Simulation summary

Mg$_4$CoRh$_3$Si$_2$ (Amm2, No. 38) | OFR2 (remark: doubtful: it includes the strain energy of another functional's geometry) | energy of mixing from Mg2Co2Si and Mg2Rh2Si in the P4/mbm structure: 7.045 meV/atom
Y$_2$CoZn (P4/mmm, No. 123), (110) surface plane, 9.6 Å thick | DFT-PBEsol | net moment: 0.0 μB/atom